formula & symmetry & case & theory & remark & result \\
\hline
alpha-aluminum oxide & R-3c & Ca substituting for Al, net spin moment: 2 μB for charge +1, 1 μB for charge 0 & HSE06 & such values missed their lab check & effective phonon frequency ħΩ for charge state +1 in the +1/0 configuration coordinate diagram 54 meV; E$_{rel}$ (q = 0, from the q = +1 geometry) 1.53 eV; Huang–Rhys factor for lattice relaxation after the charge-state change +1 → 0, evaluated in charge state 0 21; effective phonon frequency ħΩ for charge state 0 in the +1/0 configuration coordinate diagram 65 meV \\
MgO & Fm-3m & S on O's site, net spin 1 μB at charge +1 and 0 μB at charge 0 & r2SCAN & such values missed their lab check & effective phonon frequency ħΩ for charge state +1 in the +1/0 configuration coordinate diagram 47 meV; E$_{rel}$ (q = 0, from the q = +1 geometry) 0.78 eV; Huang–Rhys factor for lattice relaxation after the charge-state change +1 → 0, evaluated in charge state 0 11; effective phonon frequency ħΩ for charge state 0 in the +1/0 configuration coordinate diagram 58 meV; emission linewidth at 0 K for electron capture by the +1 charge state 0.59 eV \\
m-hafnia & - & Li substituting for Hf, net spin moment: 2 μB for charge +1, 1 μB for charge 0 & HISS & the same atoms are lower as another defect; such values missed their lab check & effective phonon frequency ħΩ for charge state +1 in the +1/0 configuration coordinate diagram 34 meV; E$_{rel}$ (q = 0, from the q = +1 geometry) 1.69 eV; Huang–Rhys factor for lattice relaxation after the charge-state change +1 → 0, evaluated in charge state 0 38; effective phonon frequency ħΩ for charge state 0 in the +1/0 configuration coordinate diagram 41 meV; emission linewidth at 0 K for electron capture by the +1 charge state 0.62 eV \\
alpha-quartz SiO2 & P3221 & As on Si's site next to interstitial H, net spin 1 μB at charge +1 and 0 μB at charge 0, in a metastable form at charge +1 & r2SCAN & it has rearranged away from the named sites; one charge is never the lowest (negative U); such values missed their lab check & effective phonon frequency ħΩ for charge state +1 in the +1/0 configuration coordinate diagram 41 meV; E$_{rel}$ (q = 0, from the q = +1 geometry) 1.44 eV; Huang–Rhys factor for lattice relaxation after the charge-state change +1 → 0, evaluated in charge state 0 27; effective phonon frequency ħΩ for charge state 0 in the +1/0 configuration coordinate diagram 45 meV; emission linewidth at 0 K for electron capture by the +1 charge state 0.59 eV \\
sinoite (disilicon dinitride oxide) & - & Al substituting for Si, net spin moment: 2 μB for charge +1, 1 μB for charge 0 & DD-r2SCAN & such values missed their lab check & effective phonon frequency ħΩ for charge state +1 in the +1/0 configuration coordinate diagram 64 meV; E$_{rel}$ (q = 0, from the q = +1 geometry) 1.19 eV; Huang–Rhys factor for lattice relaxation after the charge-state change +1 → 0, evaluated in charge state 0 15; effective phonon frequency ħΩ for charge state 0 in the +1/0 configuration coordinate diagram 74 meV; emission linewidth at 0 K for electron capture by the +1 charge state 0.73 eV \\
monoclinic zirconium dioxide & - & Li substituting for Zr, net spin moment: 0 μB for charge -1, 1 μB for charge -2 & HISS & one charge is never the lowest (negative U); one vibration describes it poorly; such values missed their lab check & effective phonon frequency ħΩ for charge state -1 in the -1/-2 configuration coordinate diagram 109 meV; effective phonon frequency ħΩ for charge state -2 in the -1/-2 configuration coordinate diagram 40 meV \\
IGZO (InGaZnO$_4$) & P2/m & defect pair of antisite Zn on the Ga sublattice and a H interstitial, ordered-cation model, N↑ − N↓ equivalent to 1 μB at q = +1 and 0 μB at q = 0 & DD-r2SCAN & such values missed their lab check & effective phonon frequency ħΩ for charge state +1 in the +1/0 configuration coordinate diagram 25 meV; E$_{rel}$ (q = 0, from the q = +1 geometry) 1.28 eV; Huang–Rhys factor for lattice relaxation after the charge-state change +1 → 0, evaluated in charge state 0 38; effective phonon frequency ħΩ for charge state 0 in the +1/0 configuration coordinate diagram 30 meV; emission linewidth at 0 K for electron capture by the +1 charge state 0.51 eV \\
bixbyite In2O3 & Ia-3 & interstitial O, net spin 0 μB at charge +2 and 1 μB at charge +1, in a metastable form at charge +2 & r2SCAN & one vibration describes it poorly; one charge would lose its carrier to a band; such values missed their lab check & effective phonon frequency ħΩ for charge state +2 in the +2/+1 configuration coordinate diagram 44 meV; effective phonon frequency ħΩ for charge state +1 in the +2/+1 configuration coordinate diagram 29 meV \\
diamond cubic silicon & - & substitutional Be dopant, net spin moment: 1 μB for charge -1, 0 μB for charge -2 & DD-r2SCAN & such values missed their lab check & effective phonon frequency ħΩ for charge state -1 in the -1/-2 configuration coordinate diagram 28 meV; E$_{rel}$ (q = -2, from the q = -1 geometry) 0.14 eV; Huang–Rhys factor for lattice relaxation after the charge-state change -1 → -2, evaluated in charge state -2 3.9; effective phonon frequency ħΩ for charge state -2 in the -1/-2 configuration coordinate diagram 36 meV; emission linewidth at 0 K for electron capture by the -1 charge state 0.17 eV \\
germanium-I & - & defect pair of a substitutional N dopant and a substitutional Si dopant, net spin moment: 0 μB for charge +1, 1 μB for charge 0 & r2SCAN & one charge would lose its carrier to a band; such values missed their lab check & effective phonon frequency ħΩ for charge state +1 in the +1/0 configuration coordinate diagram 18 meV; E$_{rel}$ (q = 0, from the q = +1 geometry) 0.16 eV; Huang–Rhys factor for lattice relaxation after the charge-state change +1 → 0, evaluated in charge state 0 13; effective phonon frequency ħΩ for charge state 0 in the +1/0 configuration coordinate diagram 12 meV \\
wurtzite gallium(III) nitride & P6$_3$mc & Ge substituting for N, net spin moment: 2 μB for charge +3, 3 μB for charge +2 & r2SCAN & one charge is never the lowest (negative U); the same atoms are lower as another defect; the spin is unsure; a lower electronic state was found; one vibration describes it poorly; one charge would lose its carrier to a band; such values missed their lab check & effective phonon frequency ħΩ for charge state +3 in the +3/+2 configuration coordinate diagram 26 meV; Huang–Rhys factor for lattice relaxation after the charge-state change +3 → +2, evaluated in charge state +2 78; effective phonon frequency ħΩ for charge state +2 in the +3/+2 configuration coordinate diagram 29 meV; emission linewidth at 0 K for electron capture by the +3 charge state 0.36 eV \\
hexagonal La2O3 & P-3m1 & vacancy of La, net spin 1 μB at charge -2 and 0 μB at charge -3 & DD-r2SCAN & one charge is never the lowest (negative U); such values missed their lab check & effective phonon frequency ħΩ for charge state -2 in the -2/-3 configuration coordinate diagram 22 meV; E$_{rel}$ (q = -3, from the q = -2 geometry) 1.42 eV; Huang–Rhys factor for lattice relaxation after the charge-state change -2 → -3, evaluated in charge state -3 50; effective phonon frequency ħΩ for charge state -3 in the -2/-3 configuration coordinate diagram 25 meV; emission linewidth at 0 K for electron capture by the -2 charge state 0.53 eV \\